DFT results

La7PdPt4 (Cm, no. 8) by r2SCAN meta-GGA → cell volume per atom 29.7 Å³ per atom